DFT results

Compound & Space group & Functional & Maximum zone-centre phonon frequency ω_max of the modelled cell [cm⁻¹] \\
\hline
Pb2CdSe3 & C2/m & r2SCAN meta-GGA & 155.4 \\